DFT results

| formula | case | theory | 3D migration barrier [eV] |
|---|---|---|---|
| foordite (SnNb₂O₆) | migration of the oxygen vacancy, ion charge: -2, path: the easiest that leads in all three directions | r²SCAN on a learned potential's paths | 1.78 |